Simulation summary

Mo1 Si2 Ti1(100) surface in Imm2, 9.2 Å thin film; LDA; workfunction 4.10 eV
NbW3S4Se4 in R3m, sheet, 2 layers; PBE+D3(BJ); density of states N(E) averaged over approximately E_F ± 0.2 eV 0.388 states/eV per atom
YGaO3 in R3c; WC (remark: doubtful: it includes the strain energy of another functional's geometry); enthalpy of mixing ΔH_mix from the R-3c end members Y2O3 and Ga2O3 3.499 meV per atom
Ge6 S1 Te5, freestanding sheet; SevenNet-0 (machine-learned potential); ΔH_f -0.07 eV atom⁻¹